Computed values

Calculations on the reaction Mo(cyclo[CCHCHCHCH])(Cp)* → Mo(Cp)* + cyclo[CCHCHCHCH]* on Si-terminated Mo3Si(110) with harmonic transition-state theory on r2SCAN+rVV10//rev-vdW-DF2 (remark: the same calculation in rev-vdW-DF2 missed its lab check on barriers) yield a log10 of the forward rate coefficient in s⁻¹ at 200 °C of 2.3, a log10 of the forward rate coefficient in s⁻¹ at 300 °C of 4.2, a log10 of the forward rate coefficient in s⁻¹ at 400 °C of 5.6 and a log10 of the reverse reaction rate per site in s⁻¹ at unit coverages and 300 °C of 1.7.
With r2SCAN with half a core hole, we obtain for an O atom (neighbours Ga at 1.83 Å (which has 4 O), Zn at 2.08 Å (4 O), In at 2.18 Å (6 O), In at 2.35 Å (6 O)) in amorphous In-Ga-Zn oxide (In:Ga:Zn = 3:1:2) (defect-free, quenched sample 2, rearranged to a lower form, 1 eV broadening, energy scale calibrated to ZnO's measured peak) (remark: not checked against measurements; a learned potential made the glass) a maximum cross-section σ$_{max}$ of the 1st of 3 O K-edge absorption peaks of 1.17 Mb, an oxygen K-edge photoabsorption cross section at peak 2 of 3 of 0.99 Mb and an O K-edge absorption cross section at the 3rd of 3 peaks of 0.95 Mb.
With LC-ωPBE-D3(BJ)/SMD//B3LYP-D4, we obtain for the reaction in which HO$_2$⁻ in water oxidizes the silicon–silicon bond of the Si model cluster SiH$_2$(OH)-Si(SiH$_3$)$_3$ (extra explicit H2O: 3, etchant: 1 mol/L, reaction type: multistep oxidation) (remark: this method missed its lab check; the change with temperature is unreliable) a log10 of the Eyring rate constant per bond (s⁻¹) at 80 °C and 1 M etchant of 5.2.
With transition-state theory on r2SCAN+rVV10, we obtain for the reaction Si-F + HBr → Si-Br + HF of one molecule with one Si-F bond in fluorine-doped silicate glass (SiOF) with 7 at% F (Si$_{36}$F$_8$O$_{68}$ supercell) (one site selected for low TS energy, d(Si–F) = 1.59 Å, attacked Si with 1 F and 3 O neighbors, leaving F with 1 Si) (remark: not checked against measurements; the glass is a bond-switching model; no tunnelling or back reaction) a log10 of the pre-exponential factor in s⁻¹ at 25 °C, including the zero-point contribution of 12.2, a base-10 logarithm of the unimolecular rate constant in s⁻¹ for reaction of the pre-reactive complex at 400 °C of -0.5, a log10 of the reaction rate per bond in s⁻¹ at 400 °C, in equilibrium with the gas at 1 bar of -5.6, a log10 of the pre-exponential factor in s⁻¹ at 400 °C, including the zero-point contribution of 11.9, a base-10 logarithm of the unimolecular rate constant in s⁻¹ for reaction of the pre-reactive complex at 900 °C of 4.7 and a log10 of the reaction rate per bond in s⁻¹ at 900 °C, in equilibrium with the gas at 1 bar of -0.9.
With LAK on r2SCAN geometries, we obtain for an O atom (bonded to 1 In and 2 Ga; 3.67 Å from the defect) at an O vacancy (charge 0; the missing O was bonded to 1 In and 2 Ga; nearest metals Ga at 1.6 Å, In at 1.6 Å, Ga at 2.7 Å, Ga at 3.0 Å and In at 3.2 Å) in non-crystalline In-Ga oxide of metal composition In:Ga = 1:1 (remark: such values missed their lab check; a learned potential made the glass) a NQCC C_Q for ¹⁷O of 4.80 MHz.
Calculations on an In atom (bonded to 3 C, and to Si of the surface) of intact adsorbed InMe3 on clean Si(100)-p(2×2) with buckled dimers (adsorbed at an areal density of 0.85/nm²) with HSE06 ΔSCF on r2SCAN+rVV10 geometries (remark: not checked against measurements; at best metastable, as a reacted form is lower) yield a XPS chemical shift of In 3d5/2 referenced to In bound to 3 C in gaseous In(CH3)3 of -2.83 eV.
Calculations on the fcc Rh Σ5(001) twist GB with P solute (interstitial solute, 2.77×10¹⁴ atoms/cm²) with PBEsol + Landauer transport (remark: the same calculation in r2SCAN missed its lab check on pure metals' clean boundaries; the solute changed the boundary's structure; the functionals differ widely on the added resistance; may not be converged) yield a RA_doped − RA_clean of 0.032 fΩ m², an ASR (area-specific resistance) of 0.454 fΩ m², a mean electron reflectivity of 51.7 % and an area-normalized Landauer conductance of 1.140 ×10¹⁵ S/m².
With RPBE, we obtain for InRuSc$_2$ (P4/mmm) (remark: not checked against measurements) a spin-summed Fermi surface area of 17.0 Å⁻², a ⟨v$_F$⟩ of 6.25 ×10⁵ m/s and a g(E$_F$), electronic density of states per atom at the Fermi level of 0.356 states/(eV atom).